HSE run on ordered Hf0.5Zr0.5O2 in Pc, complex formed by Ta incorporated on the Hf sublattice and N incorporated on the O sublattice (TaHf–NO), chemically ordered alloy, most stable configuration at every charge state (remark: not checked against measurements) finished: ΔE^f (q = 0, hydrostatic, ΔV/V_0 = -1.5%) = -37 meV, ΔE^f (q = 0, hydrostatic, ΔV/V_0 = +1.5%) = 34 meV, E_form(ε_biax = -2%) − E_form(ε_biax = 0), (001) plane, q = 0 = -87 meV, E_form(ε_biax = +2%) − E_form(ε_biax = 0), (001) plane, q = 0 = 62 meV, change in defect formation energy at -1% strain under uniaxial stress along [100], charge state 0 = -10 meV, change in defect formation energy at +1% strain under uniaxial stress along [100], charge state 0 = 8 meV
r²SCAN with a full core hole run on amorphous indium zinc oxide with an atomic In:Zn ratio of 1:5, O atom (of a hydroxyl; neighbours Zn at 1.97 Å (which has 4 O), Zn at 2.09 Å (4 O), Zn at 2.22 Å (5 O); H at 0.993 Å; 0.99 Å from the defect) at interstitial H (charge +1; as a hydroxyl; nearest metals Zn at 2.3 Å, Zn at 2.4 Å, Zn at 2.5 Å, Zn at 2.5 Å and Zn at 2.8 Å), 1 eV broadening, energies calibrated against the measured ZnO peak (remark: not checked against measurements; a learned potential made the glass) finished: cross section at the 1st of 2 maxima in the O K-edge NEXAFS spectrum = 0.92 Mb, O K-edge absorption cross section at the 2nd of 2 peaks = 1.37 Mb
HISS run on interstitial oxygen near the SiO2/Si(111) heterointerface, 6.2 Å into a-SiO2 from interface 1, 2 Si neighbours at q = 0, 2 Si neighbours at q = -2, E_F = E_VBM(Si), vs. O2 molecules (remark: one site in one model; includes a wider rearrangement of the stack; not converged with the cell's size; its depth differs with its charge; not checked against measurements) finished: formation energy for a defect charge of -2 = 2.78 eV
optB88-vdW//rev-vdW-DF2 run on SiH3N(CH3)2* → N(CH3)2* + SiH3* on C54-TiSi2(111) (Si-terminated) with 13.2 F/nm² preadsorbed, supercell area of 1.36 nm² (remark: the same calculation in rev-vdW-DF2 missed its lab check on clean surfaces' barriers; the layer has a lower arrangement that the search missed; the barrier may be too high, as the path starts above the reactants' lowest state; the surface itself rearranges; counts from the reactant's rearranged layer; the top may be too high, as its layer is in a higher form than the reactant's; the search may have missed a lower arrangement of the layer; may include a further rebuilding of the surface; the layer is metastable; any barrier to entering the layer is left out) finished: saddle-point energy with respect to the gaseous reactant = -0.06 eV
CCSD(T)//ωB97X-D3(BJ) run on gaseous FeCpH(CO), name: carbonyl(cyclopentadienyl)hydridoiron (remark: not checked against measurements) finished: vertical ionization energy = 7.86 eV, adiabatic ionisation energy to the rearranged cation = 7.26 eV
rev-vdW-DF2//r²SCAN+rVV10 run on otherwise clean GaP(110), reaction AsH3(g) + Cl* → AsH2* + HCl(g) (exchange with a surface group; the molecule's H atom bonds to the surface group's Cl atom, and the rest of the molecule stays on the surface) at a surface Ga atom, a neighbouring P bears H, 1.25 nm² cell (remark: not checked against measurements) finished: ΔE_ads of the pre-reaction complex (negative when bound) = -0.81 eV, overall reaction energy ΔE (isolated reactants → isolated products) = 0.79 eV, energy of the adsorbed products relative to the separated reactants, prior to desorption = 0.40 eV, E_des of the gas-phase product = 0.38 eV
G0W0@ωB97X-D3(BJ)//ωB97X-D3(BJ) run on gaseous Ni(acac)2, name: bis(acetylacetonato)nickel (remark: not checked against measurements; a ground state's spin is unsure; spin-contaminated) finished: binding energy of occupied level 31, counted from the highest, with levels of like energy grouped = 22.5 eV, binding energy of occupied level 32, counted from the highest, with levels of like energy grouped = 23.8 eV, binding energy of occupied level 33, counted from the highest, with levels of like energy grouped = 24.5 eV, binding energy of occupied level 34, counted from the highest, with levels of like energy grouped = 31.3 eV
rev-vdW-DF2 run on single-atom Cl adsorbate on the Se face of unsupported Janus 2H MoSSe monolayer (remark: such values missed their lab check) finished: trap level E_t − E_v (+/0) = -0.21 eV, donor ionization energy (+/0) = 1.82 eV, vacuum-referenced (+1/0) charge transition level = -6.07 eV, acceptor ionization energy (0/-) = 0.57 eV, trap depth E_c − E_t (0/-) = 1.05 eV, vacuum-referenced (0/-1) charge transition level = -5.29 eV
harmonic transition-state theory on RPBE//rev-vdW-DF2 run on reaction [CH3][N]1[SiH]2[N]([CH3])[C]12[CH3]* → cyclo[C(CH3)(NCH3)N(CH3)SiH]* on Co(0001) (remark: the path may rise further; it probably has a faster way to split; only an estimate, as no saddle converged; further bonds break past the saddle) finished: base-10 logarithm of the forward reaction rate constant in s⁻¹ at 200 °C = -10.8, base-10 logarithm of the forward reaction rate constant in s⁻¹ at 300 °C = -7.3, base-10 logarithm of the forward reaction rate constant in s⁻¹ at 400 °C = -4.9, lg(k_rev/s⁻¹) at 300 °C = 10.5, reactive sticking coefficient at 300 °C (log10) = -5.3
r²SCAN run on gallium arsenide, complex formed by Zn incorporated on the Ga sublattice and B incorporated on the Ga sublattice (ZnGa–BGa), in the q = -1 charge state (remark: such values missed their lab check, which had only other elements; one k-point can split like atoms by about 0.3 eV) finished: initial-state Ga 2p core-level binding-energy shift relative to the perfect crystal, averaged over 4 atoms 3.4 Å from the defect center = -0.22 eV, initial-state ΔBE(Ga 2p) vs. defect-free crystal (single atom at r = 4.4 Å from defect center) = -0.13 eV, initial-state Ga 2p core-level binding-energy shift relative to the perfect crystal, averaged over 2 atoms 4.5 Å from the defect center = -0.30 eV, initial-state Ga 2p core-level binding-energy shift relative to the perfect crystal, averaged over 2 atoms 5.2 Å from the defect center = -0.10 eV, initial-state Ga 2p core-level binding-energy shift relative to the perfect crystal, averaged over 2 atoms 5.3 Å from the defect center = -0.29 eV
ωB97M-V/C-PCM//B3LYP-D4 run on acid hydrolysis of the Al–O bond in the Al2O3 cluster model AlF2(H2O)-OAl(OH)2(H2O) by aqueous H3O⁺, extra explicit H2O: 3, etchant: 1 mol/L, reaction type: hydrolysis (remark: this method missed its lab check; includes the metal's uptake of water; the metal may hold too few waters; forms with a further bridge, which can be much lower, were left out) finished: free energy of the pre-reaction complex with respect to the isolated reactants at 25 °C = -61.0 kJ/mol, Gibbs energy of activation Δ‡G from separated reactants (aluminum–oxygen bond cleavage, T = 25 °C) = -20.4 kJ/mol, ΔG of the product complex vs. separated reactants (25 °C) = -43.3 kJ/mol
HSE run on β-Si3N4 in P63/m, C on Si's site next to C on Si's site, net spin 0 μB at charge 0 and 1 μB at charge -1, in a metastable form at charge 0 (remark: one charge is never the lowest (negative U); the pair isn't bound at some charges; such values missed their lab check) finished: reorganization energy in charge state 0, from the optimized geometry of charge state -1 = 0.93 eV, Huang–Rhys factor for lattice relaxation after the charge-state change -1 → 0, evaluated in charge state 0 = 10, effective harmonic phonon energy of the q = 0 potential energy curve in the 0/-1 configuration coordinate diagram = 85 meV, reorganization energy in charge state -1, from the optimized geometry of charge state 0 = 0.84 eV, Huang–Rhys factor for lattice relaxation after the charge-state change 0 → -1, evaluated in charge state -1 = 9.5, effective harmonic phonon energy of the q = -1 potential energy curve in the 0/-1 configuration coordinate diagram = 80 meV
r²SCAN run on 2H-WS2 in P63/mmc, Nb on W's site next to interstitial H, 2H polytype, at the measured lattice, charge 0, C2v symmetry, local vibrational mode: the 3rd highest of 5 finished: H→D isotope shift of the defect's harmonic vibrational frequency = -208.5 cm-1, H/D wavenumber ratio in the harmonic approximation on deuteration of the defect = 1.378
PBEsol on rescaled r²SCAN geometries run on orthorhombic molybdenum mononitride in Pnma, sulfur trapped by the molybdenum vacancy (remark: not checked against measurements; the small cell strains the interstitial, raising its energy) finished: log10 of the vacancy concentration per host atom required to trap 50% of the S at 100 °C = -19.1, log10 of the vacancy concentration per host atom required to trap 50% of the S at 400 °C = -10.8, log10 of the vacancy concentration per host atom required to trap 50% of the S at 800 °C = -6.9
r²SCAN+rVV10 run on NH2- and H-covered (10-10) face of GaN (one NH2 on each topmost gallium, one H on each topmost nitrogen), etch step *Ga + *NH + HF(g) + NH3(g) → *Ga-F + *NH-H + NH3(g) (HF splitting its H-F bond over Ga and NH, with NH3 as the proton's relay), cell area 0.99 nm² (remark: other bonds change too) finished: change in zero-point energy from isolated reactants to isolated products = 0.11 eV
HSE run on C vacancy with 2 N in place of 2 Si beside it near the interface of SiO2 on the polar faces of 4H-SiC, 3.8 Å from the SiO2/4H-SiC(0001) Si-face interface (interface 1), on the 4H-SiC side (remark: one site in one model; the defect moves or rebonds away from this site) finished: net spin moment, q = -2 = 0.00 μB
DFT-LDA run on monoclinic (P21/c) Hf0.25Zr0.75O2 with Y on 6.25% of the cation sites and compensating vacancies on 1.56% of the O sites, stress-free, one quasi-random Zr23Hf7Y2O63 cell (remark: not checked against measurements) finished: direction-averaged optical permittivity = 5.11
r²SCAN+rVV10 run on uncharged 180° domain wall in SnS-type GeS monolayer, at +4% strain along the armchair axis with the other axis held, started between two rows, two walls per 10 cells (remark: not checked against measurements; the wall may be at a saddle, and functionals differ widely) finished: domain wall formation energy (< 0 when stripe domains are lower in energy) = 168.24 meV/Å, wall width from the steepest gradient between rows = 2.0 Å, polar displacement ratio u_max/u_0 (peak between walls over uniform layer) = 1.03
r²SCAN on HSE06 geometries run on rutile titanium dioxide, complex formed by an interstitial H atom and Ga incorporated on the Ti sublattice (H_i–Ga_Ti), charge -1, spin 1/2, about C1 symmetry, nucleus: Ti with 6 O at 1.86 to 2.05 Å, 2.88 Å from the atom with the most spin finished: integrated spin magnetization in the atom's Voronoi volume = 0.102 electrons
PBEsol on HSE06 geometries run on beta-gallium oxide in C2/m, complex formed by Zn incorporated on the Ga sublattice and Cl incorporated on the O sublattice (ZnGa–ClO), charge +1, spin 1/2, on the Ga site with 4 O at a mean 1.84 Å and the O site with 3 Ga at a mean 1.91 Å, about C1 symmetry, nucleus: O with 3 Ga at 1.88 to 2.08 Å, 2.34 Å from the atom with the most spin finished: isotropic hyperfine parameter a for ¹⁷O = -35.8 MHz, anisotropic ¹⁷O hyperfine coupling constant b (A∥ = a + 2b) = -47.7 MHz, eQV_zz/h at the ¹⁷O nucleus = -0.45 MHz, integrated spin magnetization in the atom's Voronoi volume = 0.302 electrons
r²SCAN-D4//ωB97X-D3(BJ) run on intermediate in the formation of W(OH)4Br and HBr from W(OH)3Br2 and H2O by vapor-phase protonolysis, doublet, whose only reacting bonds are the old H-O and the new W-O (remark: not checked against measurements; strong spin-orbit coupling is left out) finished: enthalpy minus the summed enthalpies of the isolated reactants, all at 298 K = -32.2 kJ/mol
HSE06+D3(BJ)//r²SCAN+rVV10 run on cluster of 2 Sb atoms on a single layer of 1T-PtSe2, unreacted with the surface (remark: the same calculation in r2SCAN+rVV10 missed its lab check) finished: ΔE(upright or heaped − flat-lying) = 0.36 eV
r²SCAN+rVV10 run on α-cristobalite SiO2(101) with 4.9 single silanols per nm², band of the Si-O stretch of OH bonded to Si (mixed with the bend of OH bonded to Si; motion of the slab's own bonds; the higher in wavenumber of 2 such; 6 modes per cell) at the reacting site before the step O-HfCl3* + Me2NNH2 → O-HfCl2(NHNMe2)* + HCl (earlier: HfCl4 binds at O-H and loses Cl as HCl), 1.6 nm² cell (remark: not checked against measurements) finished: infrared intensity per cell for polarization perpendicular to the surface = 330 km/mol
CCSD(T) with a fixed core hole on r²SCAN+rVV10 geometries run on gaseous ethyldimethylamine (NEtMe2), N atom (bonded to 3 C), isolated molecular species finished: ΔE_B(N 1s) relative to N bound to 3 H in NH3(g) = -0.95 eV